At the PET-OMat-S (machine-learned potential) level, Zn2SSe (R3m, #160) (remark: without LO-TO splitting) shows a highest optical phonon frequency at Γ of 285 1/cm.

At the GGA-PBEsol level, NaMgAs (P4/nmm, #129) (at 0.5 GPa) (remark: doubtful) shows a static dielectric constant ε0 of 16.6.

According to GGA-PBE, HfGeN2 (P4/mmm) has a cell volume per atom of 12.0 Å3/atom.

At the r²SCAN level, In2GaAlN4 (Pm, #6) (+2% uniaxial strain parallel to [010]) shows an electron band mass of 0.13 mₑ.

According to GGA-PBEsol, Zr3Se4Te2 (P-3m1) (remark: doubtful: it includes the strain energy of another functional's geometry) has a heat of formation of -1.19 eV atom⁻¹.

At the LDA level, GaSc2N3 (P3m1, #156) shows a calculated band-gap energy of 1.98 eV.

At the r²SCAN level, L12 ScGa3 (Pm-3m) shows a bulk modulus B of 81 GPa.

According to r²SCAN, α-Zn3V2O8 has a distance from oxygen to the furthest atom in its first coordination sphere of 2.193 Å.